First-principles data

At the r²SCAN level, a configurationally random alloy of Fe1.5Co0.5B (I4/mcm, #140) shows a volume of 9.0 Å³ per atom.
At the r²SCAN level, a neutral Ca vacancy in Ca8Al3 (P-1) (site 2i at 0.27 0.15 0.8, Ca-rich) shows a formation energy of 0.56 eV.
At the r2SCAN+rVV10 with HSE06 band edges level, Sc at the Hf position in HfI4 (C2/c, #15) (remark: further charges may be stable) shows a unpaired electrons (charge 0) of 1 and a unpaired electrons (charge -1) of 0.00.
According to HSE, Sb at the Te position in AlAuTe2 (Ibam, #72) has a transition level above valence band (+1/0) of 0.04 eV, a transition level below conduction band (+1/0) of 1.37 eV, a transition level above valence band (0/-1) of 0.07 eV and a transition level below conduction band (0/-1) of 1.33 eV.
According to r2SCAN+rVV10, Sn2AgSb3(010) surface (Cc, #9) (terminated by half a layer of Sn2Sb2, with AgSnSb2 beneath) has a surface energy of 0.65 J/m².
According to HSE, the (100) surface of Cd2ZnTe2Se (Cmc21) (ending in CdTe over ZnSe, from the bulk band edges) has an electron affinity of 4.05 eV.
According to r2SCAN with HSE06 band edges, F at the O position in MgTi2O10P2 (P2_1/c, #14) (site 4e at 0.23 0.16 1.0) (remark: further charges may be stable; Its formation energy is below zero at every Fermi level, so either the crystal takes up this defect in bulk, or a competing phase that would limit it isn't listed) has a transition level above valence band (+1/0) of 3.50 eV and a transition level below conduction band (+1/0) of 1.57 eV.
According to r²SCAN, a configurationally random alloy of Sc1.5Lu0.5Si2O7 (C2/m, #12) has a volume of 11.8 Å³ per atom.
At the r²SCAN level, ZnCdGe2As4(001) surface (I-4, #82) (terminated by half a layer of As, with CdGe beneath, from the bulk band edges) shows an ionization energy of 5.08 eV.
At the r²SCAN level, eta-carbide Fe6W6C(100) surface (terminated by half a layer of Fe, with 2 Fe and W beneath) shows a surface energy of 2.84 J/m².
According to r²SCAN, the (010) surface of RuAl2 (Fddd) (ending in Al over Ru, from the bulk band edges) has an electron affinity of 4.22 eV.
According to r2SCAN+rVV10, CdMg3Te4(100) surface (P-4m2, #115) (Mg2Te2-terminated, with MgCdTe2 beneath and, on the other side, MgCdTe2-terminated, with Mg2Te2 beneath) has a mean surface energy of 0.45 J/m² and a mean tensile surface stress averaged over directions of 0.2 N/m.
At the r²SCAN level, a neutral O vacancy in CaBa2C6O6N6 (R-3, #148) (O-rich) shows a formation energy of 4.98 eV.
At the r²SCAN level, ZnF2(011) surface (Pbcn, #60) (F-terminated, with Zn beneath) shows an outer atoms move out from slab middle (F) of 0.15 Å.
According to HSE, Te on P's site next to a vacancy of P in zinc-blende GaP (F-43m) (remark: Te_P–v_P can rearrange into a lower defect) has a transition level above valence band (+2/0) of 0.80 eV and a transition level below conduction band (+2/0) of 1.44 eV.
According to r²SCAN, NiCoGd3(001) surface (C2/m, #12) (Gd-terminated, with Gd and Co beneath) has a tensile surface stress averaged over directions of 0.4 N/m.
At the r2SCAN with HSE06 band edges level, F on O's site in MgCdO2 (R3m) (site 3a at 0 0 0.89, in the growth that favours it most) shows a formation energy with Fermi level at valence band top (charge +1) of -1.76 eV and a formation energy with Fermi level at valence band top (charge 0) of 0.36 eV.
According to HSE, the (001) surface of CsUVO6 (P21/c) (ending in O over O and U, from the bulk band edges) has an electron affinity of 3.18 eV.
At the r²SCAN level, the (10-11) surface of RhF3 (R-3c) (ending in half a plane of Rh over F, from the bulk band edges) shows an ionization energy of 6.48 eV.
According to HSE, a native H interstitial in GaKH4 (Pnma, #62) has a transition level above valence band (+1/-1) of 4.11 eV and a transition level below conduction band (+1/-1) of 2.13 eV.
According to r2SCAN+rVV10, Ge3F8 (P21/c) has a formation energy of -2.42 eV per atom.
At the HSE06 on a learned potential's paths level, Zn interstitial migration in BiZn2O6P (Pnma, #62) (ion charge: 2, path: the easiest) shows a migration barrier of 0.56 eV.
According to r2SCAN with HSE06 band edges, a Bi vacancy in Cu3BiS3 (P2_12_12_1, #19) (in the growth that favours it most) has a formation energy with Fermi level at valence band top (charge +1) of 2.00 eV, a formation energy with Fermi level at valence band top (charge 0) of 2.63 eV, a formation energy with Fermi level at valence band top (charge -2) of 3.92 eV and a formation energy with Fermi level at valence band top (charge -3) of 4.40 eV.
According to r2SCAN+rVV10 with HSE06 band edges, Zr on La's site in LaInGeS4 (P21) has a unpaired electrons (charge +1) of 0.00 and a unpaired electrons (charge 0) of 1.